Computed values

Task: estimate the PET-MAD-S 1.6 (machine-learned potential) result for ordered Sr0.5Ca0.5Mg2InSn [Amm2].
Answer: bulk elastic modulus 39 GPa

Task: estimate the SevenNet-0 (machine-learned potential) result for ZrNb3C2N2 [P3m1].
Answer: bulk elastic modulus 243 GPa

Task: estimate the GGA-PBEsol result for ZrSiC2 [P63mc].
Answer: bulk elastic modulus 166 GPa

Task: estimate the HSE12s result for Ag2NiAl3 [P4/mmm].
Answer: bulk elastic modulus 103 GPa

Q: What does GGA-PBEsol give for Ga4CdSb4Se [R3m]?
A: The bulk elastic modulus is 51 GPa.

Q: What does PET-MAD-S 1.6+D3(BJ) (machine-learned potential) give for RbIrS2 [R-3m]?
A: The bulk elastic modulus is 80 GPa.

Q: What does GGA-PBEsol give for IrCu3 [I4/mmm]?
A: The bulk elastic modulus is 215 GPa.

Task: estimate the GGA-PBEsol result for ordered K2Sn0.5Ge0.5SeTe [Pm].
Answer: bulk elastic modulus 16 GPa

Task: estimate the PET-OMAD-S (machine-learned potential) result for CdBeSeTe [I2_12_12_1].
Answer: bulk elastic modulus 54 GPa

Task: estimate the PET-OMat-S (machine-learned potential) result for Ga6NP2As3 [P3m1].
Answer: bulk elastic modulus 70 GPa

Q: What does GGA-PBEsol give for GaAuLaMg [F-43m]?
A: The bulk elastic modulus is 71 GPa.

Task: estimate the PET-MAD-S 1.6 (machine-learned potential) result for ZnTiF6 [Fm-3m].
Answer: bulk elastic modulus 89 GPa